First-principles data

Q: What does vdW-DF-cx give for COTe (R3m) (+2% uniaxial strain along [11-20], other dimensions held)?
A: The strain energy is 0.003 meV/atom and the σ (uniaxial, tension positive) is 0.142 GPa.

Q: What does rVV10 give for rock-salt thorium mononitride (Fm-3m)?
A: The bulk modulus B0 is 173 GPa.
In experiments on it, the bulk modulus is 175 GPa (298 K).

Task: estimate the PBEsol result for Hf4RuAlC2 (P-6m2).
Answer: ΔHf -0.66 eV per atom

Task: estimate the optB88-vdW result for W2MoSiC4 (P3m1) (P3m1 chemical order, 10% hetero-pairs).
Answer: calculated bandgap energy 0.00 eV

Q: What does PBEsol+DMFT give for Al6VCrMn8 (I4/mmm)?
A: The largest screened d-shell local moment in the paramagnetic phase is 2.079 μ_B and the max. instantaneous d moment is 2.635 μ_B.

Task: estimate the HSE06 result for MnGa4 (Im-3m) (+3% shear strain between [110] and [001]) (remark: not the ground state).
Answer: net magnetization 0.20 μB per atom

Q: What does MACE-MPA-0 (machine-learned potential) give for Zr2SeS (P-3m1)?
A: The G_Hill is 85.34 GPa, the VRH Young's modulus is 215.6 GPa, the elastic modulus C11 is 226.8 GPa, the elastic modulus C12 is 96.31 GPa, the elastic modulus C13 is 114.8 GPa and the elastic modulus C33 is 271.4 GPa.

Task: estimate the r²SCAN result for Hf4N (Cmce) (at 10 GPa).
Answer: distance from nitrogen to the furthest atom in its first coordination sphere 2.198 angstrom and relative volume change -6.086 %

Q: What does PBEsol+D3 give for CuAsN2 (I-42d)?
A: The wavenumber of the lowest-lying optical phonon at the Brillouin zone centre (negative if imaginary) is 83.46 cm-1.

Q: What does MACE-MPA-0 (machine-learned potential) give for Fe2NiAl3 (P4/mmm)?
A: The volume is 11.7 Å3/atom.

Task: estimate the r²SCAN result for Lu2WMo (P4mm) (on the lattice of Sc2WMo).
Answer: average nearest-neighbor distance 2.793 angstrom and average nearest-neighbor distance at the 13-coordinate Lu site 3.192 angstrom

Q: What does PBEsol give for In2CS (I-42d) (ε_[110] = +1.5%, uniaxial)?
A: The strong-absorption onset (α = 10 μm⁻¹) is 2.236 eV, the R at 589 nm is 29.64 %, the optical constant n at 589 nm is 3.337, the extinction coefficient k at 589 nm is 0.404, the optical constant n at 193 nm is 1.730 and the extinction coefficient k at 193 nm is 1.935.